DFT results

Li4ZnSi2 [R-3m]
functional: LDA
ΔH_f: -0.29 eV atom⁻¹

Pb3V2O8 [R-3m]
functional: r2SCAN
ΔH_f: -2.05 eV atom⁻¹
experimental value: Pb3V2O8 (P21/c): formation enthalpy -2374 kJ/mol (298 K)

Tb3CuSnSe7 [P63]
functional: r2SCAN
ΔH_f: -1.50 eV atom⁻¹

VSb [Cmcm]
functional: r2SCAN
ΔH_f: -0.28 eV atom⁻¹

ZrCd [P4mm]
functional: r2SCAN
ΔH_f: -0.14 eV atom⁻¹

LiY2RuI2 [P-3m1]
functional: r2SCAN+rVV10
ΔH_f: -0.89 eV atom⁻¹

SrSnS3 [Pnma]
functional: HSE06+D3
ΔH_f: -1.35 eV atom⁻¹

Li5TiP3 [Imm2]
functional: r2SCAN+rVV10
ΔH_f: -0.88 eV atom⁻¹

TlSe3Cl [P2]
functional: r2SCAN+rVV10
ΔH_f: -0.44 eV atom⁻¹

GaPBr4Cl4 [I-4]
functional: r2SCAN+rVV10
ΔH_f: -0.86 eV atom⁻¹

MoSi2N4 [P63/mmc]
functional: r2SCAN
ΔH_f: -1.10 eV atom⁻¹

Zr3Mo2TeS9 [P312]
functional: r2SCAN+rVV10
ΔH_f: -1.39 eV atom⁻¹